PBEsol gives Si: the Si(001) surface with 1 B, 2 P and 1 H added, structure 590a42 an energy from the start of -1.94 eV.